gas-phase silylation Al(CH3CH(CH3)O)(CH3)2 + SiH4 → Al(CH3CH(CH3)O)(SiH3)(CH3) + CH4 / ωB97X-D3(BJ) / Al-Si distance (new bond in the first product): 2.44 Å / Al-Si Mayer bond order (new bond in the first product): 0.92 / Hirshfeld charge on the Al in the first product: 0.52 e / H-C distance (new bond in the second product): 1.10 Å / H-C Mayer bond order (new bond in the second product): 1.00
gaseous Al(SiMe3)Cl, name: chloro(trimethylsilyl)aluminium / ωB97X-D3(BJ) / Al-Si distance: 2.479 Å / Al-Cl distance: 2.135 Å / Cl-Al-Si angle: 109 degrees